First-principles data

H-decorated V_O near the interface of SiO₂ on relaxed (unstrained) Si₀.₅Ge₀.₅(001), 0.0 Å into the a-SiO₂ from interface 1; hybrid DFT (HSE06) (remark: one site in one model); net spin moment (charge state 0) 1 μB; length of the H atom's shortest bond, to Si (charge state 0) 1.493 Å; intrinsic atomic orbital (IAO) charge of the H atom (charge state 0) -0.11 e; largest Hirshfeld spin of one atom, on Ge (charge state 0) 0.43 μB
Cl adsorbed on free-standing single-layer 2H-MoS₂ with 2% biaxial compressive strain; hybrid DFT (HSE06) (remark: such sites, shapes and spins missed their lab check); net spin moment (charge +1) 0.0 μB; distance from the Cl atom to its nearest neighbour, S (charge +1) 1.99 Å; height of the Cl atom above the sheet's outer atomic plane (charge +1) 1.89 Å; Bader charge of the Cl atom (charge +1) -0.13 e; net spin moment (charge 0) 1 μB; distance from the Cl atom to its nearest neighbour, S (charge 0) 2.45 Å
V_O–2H complex near the interface of a-La₂O₃ on a-SiO₂, 1.8 Å into the a-La₂O₃ from interface 1; hybrid DFT (HSE06) (remark: one site in one model); net spin moment (charge state +2) 0.00 μB
one F atom on a free-standing trigonal-prismatic (1H) WS₂ monolayer with one missing S in each face at the closest possible spacing, at the saddle point for passage through the sheet; rev-vdW-DF2 on r2SCAN+rVV10 geometries (remark: bonds of the sheet break open); net spin moment 1 μB; size of the largest atomic moment that opposes the main one (in its PAW sphere) 0.70 μB; size of the largest atomic moment (in its PAW sphere) 0.73 μB
interstitial oxygen near the SiO₂/Si(110) heterointerface, 1.2 Å into the Si from interface 2, bonded to 2 Si at charge 0, bonded to 2 Si at charge -2; hybrid DFT (HSE06) (remark: one site in one model; its rebonding leaves an atom further out short of a bond); net spin moment (charge state -2) 0.00 μB; length of the O atom's shortest bond, to Si (charge state -2) 1.692 Å; intrinsic atomic orbital (IAO) charge of the O atom (charge state -2) -0.95 e
interstitial O near the interface of SiO2 on Si3N4, 1.5 Å into the amorphous Si3N4 from interface 2, bonded to 3 Si at charge +2, bonded to 2 Si at charge -2; hybrid DFT (HSE06) (remark: one site in one model); net spin moment (charge state 0) 0.00 μB; length of the O atom's shortest bond, to N (charge state 0) 1.443 Å; intrinsic atomic orbital (IAO) charge of the O atom (charge state 0) -0.58 e
F interstitial near the amorphous HfO₂/amorphous InGaZn₄O₇ interface, within amorphous HfO₂, 1.9 Å off interface 1, attached to 3 Hf in charge state q = +1, to 4 Hf in charge state q = -1; hybrid DFT (HSE06) (remark: one site in one model); net spin moment (charge state -1) 0.00 μB; length of the F atom's shortest bond, to Hf (charge state -1) 2.164 Å; intrinsic atomic orbital (IAO) charge of the F atom (charge state -1) -0.50 e
regular Ge-Ge bond near the GeO₂/Ge(001) interface with 2 F atoms added, Ge side of interface 1, d = 1.1 Å; hybrid DFT (HSE06) (remark: one site in one model); net spin moment (charge state +1) 1 μB; largest Hirshfeld spin of one atom, on Ge (charge state +1) 0.44 μB